r2SCAN gives potassium sodium chromium nitride (KNaCrN₂) in P1̄ a calculated energy band gap of 0.75 eV. HSE06 gives thallium bismuth oxide (TlBiO₂) in P4mm a calculated direct band gap of 2.58 eV. r2SCAN gives Ca3La2Sb3As in P63/mcm a calculated energy band gap of 0.00 eV. r²SCAN+U predicts that O1-CoO₂ in P3̄m1 has a bulk elastic modulus of 58 GPa.